First-principles data

SnPb3O4 in I4mm, sheet, 1 layer | LDA | theoretical band gap Eg 2.39 eV
ordered PdSe1.5S0.5 in Pc | rev-vdW-DF2 (remark: doubtful) | density of states within about 0.4 eV of the Fermi energy 0.227 states/eV per atom
ordered Cd0.5Zn0.5O in P4/mmm | PBEsol | density of states within about 0.2 eV of the Fermi energy 0.045 states/eV per atom
GaAlNAs(11-20) surface in P3m1, 9.0 Å film | PBE | specific surface energy 0.04 J m-2
ordered Li2Mg0.5Zn0.5Si0.5Ge0.5O4 in Pm | PBEsol | polycrystalline shear modulus in the Voigt-Reuss-Hill approximation 45.74 GPa | VRH-averaged elastic modulus E 117.7 GPa | frequency of the highest optical mode at Γ in the computed cell 881.3 cm-1 | Li4Mg2SiGeO8–Li4Zn2SiGeO8 mixing energy (Pm endmembers as reference) 1.402 meV/atom
ordered Hf0.5Zr0.5Se1.25Te0.75 in Pm | optB88-vdW | density of states within about 0.4 eV of the Fermi energy 0.226 states/eV per atom
W3MoSe4Te3S in Pm | PBEsol | orientationally averaged effective hole mass (harmonic average) 1.003 m_0
perovskite gadolinium scandate(001) surface, 5.4 Å film | r2SCAN | highest spin magnetic moment among all atomic sites 6.868 Bohr magnetons
ordered Zr0.5Ti0.5Ta6 in R-3 | PET-OMAD-S (machine-learned potential) | ΔEf 0.03 eV/atom
stannite Cu2CdGeSe4 in I-42m, neutral Ge vacancy, 32-atom cell | r2SCAN+D3(BJ) (remark: doubtful) | total magnetization of the cell 0.045 Bohr magnetons
ordered In0.5Ga0.5As0.5Sb0.5 in Pmm2, neutral interstitial As (As(i)), 32-atom cell, from the pure elements | PET-OMat-S+D3(BJ) (machine-learned potential) | formation energy 1.78 eV
Sc4InN5 in I4/m, (001) surface, 9.1 Å film | PBE | conduction band minimum below the vacuum level 2.75 eV